DFT results

- Co₂NbGa in Fm-3m: r²SCAN modulus of elasticity in shear 99 GPa, modulus of elasticity in tension 257 GPa
- Ir3GaSb in P4/nmm: r²SCAN mass per unit volume 15.43 g cm⁻³, E_coh 5.43 eV/atom, density of states at the Fermi energy 0.222 per eV per atom
- (001) Pd₃B surface in Pnma: r²SCAN r2SCAN-calculated energy of nondissociative adsorption of CO₂ -0.19 eV
- Nb₂OsAl₃ in P6₃/mmc: r²SCAN total magnetic moment per atom 0.00 μB per atom